Computed values

LDA predicts that 3R-niobium disulphide [R3m, #160] (+2% uniaxial strain parallel to [11-20]) has a mean Fermi velocity of 2.521 10⁵ m/s, an energy relative to the unstrained cell of 3.652 meV/atom and a uniaxial stress, positive in tension of 3.151 GPa.
r²SCAN gives AgSbTe2 [Cmmm] (on the lattice of AuSbTe2) (remark: doubtful) a mean Fermi velocity of 8.099 10⁵ m/s.
SOGGA11 predicts that Co2AgNi [P4/mmm] (remark: doubtful) has a mean Fermi velocity of 2.042 10⁵ m/s.
GGA-PBEsol gives tetragonal ordered EuS0.5Te0.5 [P4/mmm, #123] (+2% uniaxial strain parallel to [100]) a mean Fermi velocity of 0.559 10⁵ m/s, a spin polarisation near the Fermi level of 94.91 %, a largest spin moment on one atom of 6.585 μB, an energy relative to the unstrained cell of 2.058 meV/atom and a uniaxial stress, positive in tension of 1.268 GPa.
HSE06 predicts that tetragonal titanium monosilicide [P4/mmm, #123] (at the lattice parameters of TiAl) has a mean Fermi velocity of 5.378 10⁵ m/s, an elastic constant C11 of 211.5 GPa, an elastic constant C12 of 2.42 GPa, an elastic constant C13 of 47.26 GPa, an elastic constant C33 of 174.3 GPa and an elastic constant C44 of 33.93 GPa.
LAK gives rhombohedral Al2Ca [R-3m, #166] (remark: doubtful) a mean Fermi velocity of 8.361 10⁵ m/s.
r²SCAN gives hexagonal Au2Nb [P6/mmm, #191] ((11-20)-plane biaxial strain: -3%) (remark: doubtful) a mean Fermi velocity of 6.067 10⁵ m/s.
HSE06 predicts that orthorhombic HgPbTe2 [Amm2, #38] (remark: doubtful) has a mean Fermi velocity of 5.273 10⁵ m/s.
r²SCAN predicts that Sm2ZnSi [P4/mmm] has a mean Fermi velocity of 1.305 10⁵ m/s, a spin polarisation near the Fermi level of 76.99 % and a largest spin moment on one atom of 5.630 μB.
rSCAN predicts that hexagonal ruthenium monosilicide [P6_3/mmc, #194] (remark: doubtful) has a mean Fermi velocity of 2.338 10⁵ m/s.
LDA predicts that tetragonal AgCu2Sb [P4/mmm, #123] (remark: doubtful) has a mean Fermi velocity of 9.669 10⁵ m/s.
HSE06 gives cubic ordered Ge0.75Sn0.25 [Fm-3m, #225] (remark: doubtful) a mean Fermi velocity of 10.38 10⁵ m/s.
revTPSS gives tetragonal FeMgSc2 [P4/mmm, #123] (+2% biaxial strain in (001), no Poisson relaxation) (remark: doubtful) a mean Fermi velocity of 3.242 10⁵ m/s.
r²SCAN predicts that Au2AgIn [I4/mmm] (remark: doubtful) has a mean Fermi velocity of 13.15 10⁵ m/s.
OFR2 gives Ni2CuAl [P2/m] (remark: doubtful) a mean Fermi velocity of 3.165 10⁵ m/s.
BEEF-vdW predicts that hexagonal lanthanum monogermanide [P6_3/mmc, #194] (starting prototype: wurtzite) (remark: doubtful) has a mean Fermi velocity of 2.580 10⁵ m/s.
GGA-PBEsol predicts that alpha-NiS [P63/mmc] (remark: doubtful) has a mean Fermi velocity of 3.694 10⁵ m/s.
GGA-PBEsol gives L12 Co3Ti [Pm-3m, #221] ((110)-plane biaxial strain: -3%) a mean Fermi velocity of 2.491 10⁵ m/s, a spin polarisation near the Fermi level of -18.90 %, a largest spin moment on one atom of 0.237 μB and a mean in-plane stress, positive in tension of -12.56 GPa.
LDA gives W3Al [P4/mmm] (remark: doubtful) a mean Fermi velocity of 3.630 10⁵ m/s.
LDA gives hexagonal indium bismuthide [P-6m2, #187] (-2% uniaxial strain parallel to [0001]) a mean Fermi velocity of 9.502 10⁵ m/s.
GGA-PBEsol gives USn [P63/mmc] a mean Fermi velocity of 1.569 10⁵ m/s, a spin polarisation near the Fermi level of 38.71 %, a largest spin moment on one atom of 2.203 μB and an energy relative to the P4/mmm structure of 396.8 meV/atom.
HSE06 gives tetragonal MoNiV2 [P4/mmm, #123] (at a pressure of 3 GPa) (remark: doubtful) a mean Fermi velocity of 2.869 10⁵ m/s.
GGA-PBEsol gives hexagonal cadmium telluride [P6_3/mmc, #194] (at a pressure of 4 GPa) a mean Fermi velocity of 3.406 10⁵ m/s.
LDA gives Ti3Sn [Pm-3m] (+1.12% shear strain between [110] and [001]) (remark: doubtful) a mean Fermi velocity of 1.993 10⁵ m/s.
BLYP gives tetragonal Co2NiW [P4/mmm, #123] a mean Fermi velocity of 2.408 10⁵ m/s.
r²SCAN gives orthorhombic AgIn2Sb [Amm2, #38] a mean Fermi velocity of 6.176 10⁵ m/s.
GGA-PBEsol gives LaP [Pm-3m] (remark: doubtful) a mean Fermi velocity of 3.669 10⁵ m/s.
WC gives B2 MnPd ((111)-plane biaxial strain: -1%) (remark: not the ground state; doubtful) a mean Fermi velocity of 4.879 10⁵ m/s.
LDA (VWN) predicts that TaRu2In [Fm-3m] has a mean Fermi velocity of 2.772 10⁵ m/s.
optB86b-vdW gives cubic Cu3Mg [Pm-3m, #221] (remark: doubtful) a mean Fermi velocity of 10.53 10⁵ m/s.
GGA-PBEsol predicts that cubic CoNbTaTi [F-43m, #216] (remark: doubtful) has a mean Fermi velocity of 2.598 10⁵ m/s.
PBEsol+SOC gives cubic CdPd [Pm-3m, #221] (remark: doubtful) a mean Fermi velocity of 7.781 10⁵ m/s.